First-principles data

GGA-PBEsol run on TlGaZr2O6 (Amm2) finished: mean electron effective mass = 0.43 electron masses
GGA-PBE run on CaHgZn2S4 (P3m1) finished: density = 4.259 g/cm³, mean distance to the nearest neighbour = 2.451 Å, lattice constant a = 4.056 Å, lattice constant c = 13.67 Å, mean distance from the Ca site to its 4 nearest neighbours = 2.656 Å
GW (G0W0 from PBE) run on Na3LiS4 (P-3m1), +2.4% biaxial strain in the (0001) plane, other dimensions held finished: computed band gap = 2.98 eV
MACE-MPA-0 (machine-learned potential) run on TmYAg2 (Fm-3m), +1.5% biaxial strain in the (111) plane finished: energy relative to the unstrained cell = 4.063 meV/atom, mean in-plane stress, positive in tension = 1.796 GPa
rigid-ion Morse (force field) run on SrBaZr2O6 (Amm2) (remark: doubtful) finished: bulk modulus = 181 GPa
LDA run on CuSnO2 (P4/nmm) finished: density of states within about 0.2 eV of the Fermi level = 0.363 states/eV per atom
SCAN run on YbReMnSb2 (P3m1) (remark: doubtful; 4f levels left out) finished: computed band gap = 0.00 eV
LDA run on NaAg2PS4 (I-42m) finished: density = 3.948 g/cm³, mean distance to the nearest neighbour = 2.244 Å, lattice constant a = 5.970 Å, lattice constant c = 9.391 Å, mean distance from the P site to its 4 nearest neighbours = 2.052 Å
revTPSS run on SnYSbTe4, freestanding sheet, on the lattice of SnBiSbTe4 (remark: doubtful) finished: electron affinity = 5.33 eV
LDA run on CoNiIn2 (P4/mmm) finished: density of states within about 0.2 eV of the Fermi level = 0.633 states/eV per atom, mean Fermi velocity = 4.117 10⁵ m/s, spin polarisation near the Fermi level = -2.99 %, largest spin moment on one atom = 0.428 μB
r²SCAN run on RuCoNi2Si8 (P4/mmm) finished: density of states within about 0.4 eV of the Fermi level = 0.297 states/eV per atom
BLYP run on ScMnCo (Imma), +3.38% shear strain between [010] and [001] (remark: not the ground state) finished: net magnetic moment = 0.40 μB per atom
HSEsol run on A-type gadolinium oxide finished: net magnetic moment = 2.80 μB per atom
r²SCAN run on WMoO4, freestanding sheet (remark: doubtful: it includes the strain energy of another functional's geometry) finished: formation energy = -2.04 eV per atom
r²SCAN run on SrPbTi2O6 (I-42m) finished: volume = 12.1 Å³ per atom
GGA-PBEsol run on Ta3Ga (Cmmm) finished: density of states within about 0.2 eV of the Fermi level = 0.892 states/eV per atom, mean Fermi velocity = 4.217 10⁵ m/s
r²SCAN run on vanadium nitride (P-6m2), on the lattice of NbN finished: mean Fermi velocity = 2.155 10⁵ m/s
LDA run on Ge7Si (P3m1), -2.25% uniaxial strain along [11-20] finished: volume = 21.2 Å³ per atom
PBE+D3(BJ) run on MoPtS4 (P-3m1), -2% uniaxial strain along [0001] finished: volume = 17.2 Å³ per atom
HSE06@PBE run on beta-lead fluoride, +2.4% biaxial strain in the (001) plane finished: computed smallest direct gap = 5.845 eV [expt.: unstrained PbF2 (CaF2 type, Fm-3m): band gap 5.0 eV (approximate)]
PET-OMat-S (machine-learned potential) run on tetragonal tungsten trioxide (P4/nmm), +2.25% uniaxial strain along [001], other dimensions held (remark: doubtful) finished: energy relative to the unstrained cell = 5.579 meV/atom, uniaxial stress, positive in tension = 4.884 GPa
HSE run on high quartz (silica), +1% uniaxial strain along [0001] finished: computed band gap = 7.49 eV [expt.: unstrained SiO2 (amorphous, fused silica): band gap 8.9 eV]
GFN1-xTB (tight binding) run on SnSi5Ge6 (Pm) finished: bulk modulus = 74 GPa
PET-OMAD-S+D3(BJ) (machine-learned potential) run on cubic titanium disulfide (Fd-3m), +2.25% biaxial strain in the (001) plane finished: energy relative to the unstrained cell = 4.191 meV/atom, mean in-plane stress, positive in tension = 1.669 GPa
WC run on Nb2CN (Fd-3m) finished: density of states within about 0.4 eV of the Fermi level = 0.360 states/eV per atom
GGA-PBEsol run on In6WO12 (R-3), +1.5% biaxial strain in the (0001) plane finished: lattice constant a = 9.654 Å, lattice constant c = 8.826 Å, density = 7.445 g/cm³, mean distance to the nearest neighbour = 2.036 Å, shortest distance from W to its first shell of neighbours = 1.932 Å, longest distance from W to its first shell of neighbours = 1.932 Å [expt.: unstrained In6WO12 (R-3): a = 9.494, c = 8.952 Å]
optB86b-vdW run on zirconium tetrabromide (P2/c), -1.5% biaxial strain in the (001) plane (remark: doubtful) finished: hole mass (harmonic mean over directions) = 1.176 m_e
GGA-PBE run on MnP-type chromium phosphide (Pnma), -1.5% biaxial strain in the (100) plane finished: computed band gap = 0.00 eV
GFN1-xTB (tight binding) run on h-boron nitride, at 0.5 GPa finished: mean electron effective mass = 0.66 electron masses
rev-vdW-DF2 run on Bi2SbGaTe6 (Cm), +1.5% biaxial strain in the (100) plane finished: lattice constant a = 20.13 Å, lattice constant b = 4.351 Å, lattice constant c = 7.601 Å, density = 6.936 g/cm³, mean distance to the nearest neighbour = 2.975 Å, shortest distance from Bi to its first shell of neighbours = 3.096 Å
PET-OMAD-S (machine-learned potential) run on hafnium titanate (Pmn21), +2.25% biaxial strain in the (001) plane finished: volume = 18.6 Å³ per atom
SevenNet-0 (machine-learned potential) run on Pb7S4Se3 (R-3m), -2% uniaxial strain along [11-20] finished: energy relative to the unstrained cell = 1.475 meV/atom, uniaxial stress, positive in tension = -0.830 GPa